Simulation summary

| Formula | Case | Theory | Remark | Infrared intensity gained (per cell, as that of one line of the same height) [km/mol] |
|---|---|---|---|---|
| amorphous SiO2 with 4.1 OH per nm² | gain peak (mostly the O-H stretch of hydrogen-bonded OH bonded to Si; the higher in wavenumber of 2 such) in the infrared difference spectrum (after less before, reacting groups only, field normal to the surface, 20 cm-1 line width) of the step O-SiHCl2* + H2O → O-SiHCl(OH)* + HCl (earlier: SiHCl3 binds at O-H and loses Cl as HCl), 1.5 nm² cell | r2SCAN+rVV10 | not checked against measurements; one small patch, and a learned potential made the glass; the product may have lower forms | 74 |
| OH/H-terminated Si(100)-(2×1) (one of each per dimer, all OH on the same side of the dimer row) | gain peak (mostly the N-C stretch of CH3 bonded to N; the lower in wavenumber of 2 such) in the infrared difference spectrum (after less before, reacting groups only, field normal to the surface, 20 cm-1 line width) of the step O-H* + Hf(NEtMe)4 → O-Hf(NEtMe)3* + HNEtMe, cell area 1.2 nm² | r2SCAN+rVV10 | not checked against measurements; this method's intensities are noisy on Si and Ge, and weak ones by twofold or more; the product may have lower forms | 23 |
| bare (0001)-oriented β-Si3N4 surface | gain peak (mostly the umbrella of CH3 bonded to C) in the infrared difference spectrum (after less before, reacting groups only, field normal to the surface, 20 cm-1 line width) of the step Hf(NEtMe)4 → Hf(NEtMe)3* + NEtMe*, cell area 1.5 nm² | r2SCAN+rVV10 | not checked against measurements; the product may have lower forms | 28 |
| (-111) facet of monoclinic HfO2 hydroxylated to 2.3 terminal and 2.3 bridging OH sites per nm² | gain peak (mostly the O-H stretch of hydrogen-bonded OH bonded to two Hf; the higher in wavenumber of 2 such) in the infrared difference spectrum (after less before, reacting groups only, field normal to the surface, 20 cm-1 line width) of the step O-H* + HfI4 → O-HfI3* + HI, cell area 1.3 nm² | r2SCAN+rVV10 | not checked against measurements; the product may have lower forms | 12 |